DFT results

HSE06 run on Tl2SrTe2 (P-3m1) finished: hole Fermi surface complexity factor (HSE06) = 0.9, HSE06 hole effective mass along the lightest direction = 0.30 m_e, HSE06-calculated hole mass mh along the highest-mass direction = 0.51 m_e, smallest HSE06 direct gap between the top two valence bands near the band edge = 0.55 eV, assured HSE06 complexity factor for holes = 0.9, assured valence-band density of states effective mass at the HSE06 level = 0.33 m_e
r2SCAN+rVV10 run on Au2Sn (P-3m1) finished: net magnetization = 0.0 μB/atom
r2SCAN run on Ag5Pd6Zn (P2/m) finished: calculated density = 10.98 g/cm3, energy above the convex hull of competing phases = 6 meV per atom, E_coh = 3.53 eV atom⁻¹, density of states at the Fermi level = 0.35 per eV per atom
r2SCAN run on ZrTaONS2 (P21) finished: ΔHf = -1.9 eV atom⁻¹
r2SCAN run on BaZnSbP (P4/nmm) finished: hyperbolic window width ΔE = 1.02 eV, CIE 1976 a,b chroma = 13, CIE L* = 60, a* (redness/greenness) = 13, b* component in CIE L*a*b* color space = -3, lowest plasma energy ħω_p over all polarisations = 1.22 eV
r2SCAN, of the electrons alone, at long wavelengths run on Bi3NaSe5 (C2/m) finished: birefringence Δn = 0.691, optical index n = 3.664
r2SCAN run on YSc2Al9 (P-3m1) finished: ΔHf = -0.5 eV atom⁻¹
r2SCAN run on monoclinic O6WY2 finished: lattice thermal conductivity along the most conductive direction at 300 K (BTE, r2SCAN) = 5.70 W m⁻¹ K⁻¹, lattice heat conductivity over linear thermal expansivity (λ_lat/α) at 300 K with the r2SCAN functional = 0.64 MW/m